DFT results

LaIrGa3 (I4mm); PBEsol; second-order elastic constant C33: 156.8 GPa; second-order elastic constant C44: 33.06 GPa; Voigt-Reuss-Hill Poisson ratio ν_VRH: 0.357; longitudinal wave speed c_L in a polycrystal: 3.912 km/s; speed of sound (shear waves, polycrystal): 1.843 km/s; Debye temperature from elastic constants: 229.8 K
CaAuLiGe2 (I-4m2); PBEsol; second-order elastic constant C33: 137.6 GPa; second-order elastic constant C44: 41.06 GPa; Voigt-Reuss-Hill Poisson ratio ν_VRH: 0.267; longitudinal wave speed c_L in a polycrystal: 4.176 km/s; speed of sound (shear waves, polycrystal): 2.355 km/s; Debye temperature from elastic constants: 292.8 K
ScInO3 (R-3); PBEsol; second-order elastic constant C33: 233.9 GPa; second-order elastic constant C44: 72.15 GPa; Voigt-Reuss-Hill Poisson ratio ν_VRH: 0.320; longitudinal wave speed c_L in a polycrystal: 6.927 km/s; speed of sound (shear waves, polycrystal): 3.564 km/s; Debye temperature from elastic constants: 517.2 K
V4Rh (I4/m); PBEsol; second-order elastic constant C33: 355.4 GPa; second-order elastic constant C44: 77.70 GPa; Voigt-Reuss-Hill Poisson ratio ν_VRH: 0.323; longitudinal wave speed c_L in a polycrystal: 6.639 km/s; speed of sound (shear waves, polycrystal): 3.393 km/s; Debye temperature from elastic constants: 482.4 K
Ti3Ir2PtAl3 (P-62m); HSE06; second-order elastic constant C33: 273.7 GPa; second-order elastic constant C44: 108.9 GPa; Voigt-Reuss-Hill Poisson ratio ν_VRH: 0.281; longitudinal wave speed c_L in a polycrystal: 5.792 km/s; speed of sound (shear waves, polycrystal): 3.195 km/s; Debye temperature from elastic constants: 427.8 K
Ba3HfSn2O9 (P-3m1); PBEsol; second-order elastic constant C33: 282.9 GPa; second-order elastic constant C44: 101.2 GPa; Voigt-Reuss-Hill Poisson ratio ν_VRH: 0.243; longitudinal wave speed c_L in a polycrystal: 6.157 km/s; speed of sound (shear waves, polycrystal): 3.587 km/s; Debye temperature from elastic constants: 490.2 K
Ta4AlW5 (P4/mmm); PBEsol; second-order elastic constant C33: 414.4 GPa; second-order elastic constant C44: 77.30 GPa; Voigt-Reuss-Hill Poisson ratio ν_VRH: 0.340; longitudinal wave speed c_L in a polycrystal: 4.677 km/s; speed of sound (shear waves, polycrystal): 2.301 km/s; Debye temperature from elastic constants: 303.6 K
Ir4Se3SF4 (R3m); rVV10; second-order elastic constant C33: 52.94 GPa; second-order elastic constant C44: 8.70 GPa; max. Γ phonon freq. (computed cell): 396.1 cm⁻¹; E_mix (ref. IrSF and IrSeF, both R3m): 0.194 meV/atom; Voigt-Reuss-Hill Poisson ratio ν_VRH: 0.323
TiPtAl5 (P4/mmm); PBEsol; second-order elastic constant C33: 192.3 GPa; second-order elastic constant C44: 59.49 GPa; Voigt-Reuss-Hill Poisson ratio ν_VRH: 0.294; longitudinal wave speed c_L in a polycrystal: 5.984 km/s; speed of sound (shear waves, polycrystal): 3.230 km/s; Debye temperature from elastic constants: 423.8 K
YCuBC (P4/nmm); HSE06; second-order elastic constant C33: 244.3 GPa; second-order elastic constant C44: 70.18 GPa; Voigt-Reuss-Hill Poisson ratio ν_VRH: 0.245; longitudinal wave speed c_L in a polycrystal: 6.545 km/s; speed of sound (shear waves, polycrystal): 3.806 km/s; Debye temperature from elastic constants: 539.1 K
HfSn3S7Se (R3m); PBEsol; second-order elastic constant C33: 82.58 GPa; second-order elastic constant C44: 22.90 GPa; Voigt-Reuss-Hill Poisson ratio ν_VRH: 0.241; longitudinal wave speed c_L in a polycrystal: 3.821 km/s; speed of sound (shear waves, polycrystal): 2.232 km/s; Debye temperature from elastic constants: 257.4 K
Sc2AgGa (P4/mmm); PBEsol; second-order elastic constant C33: 117.1 GPa; second-order elastic constant C44: 61.33 GPa; Drude plasma energy ħω_p averaged over directions: 4.207 eV; ω_p (basal plane): 4.189 eV; Drude plasma energy ħω_p along the c axis: 4.244 eV; ρ_0λ averaged over transport directions: 11.47 10⁻¹⁶ Ω m²